Calculated properties

According to PET-OMAD-S+D3(BJ) (machine-learned potential), BaTeBr in Immm (remark: without LO-TO splitting) has a maximum zone-center phonon frequency (no LO-TO splitting) of 139 cm^-1.

At the PET-OMat-S (machine-learned potential) level, Ni<sub>5</sub>GeSn in P4/mmm shows a heat of formation of -0.17 eV per atom.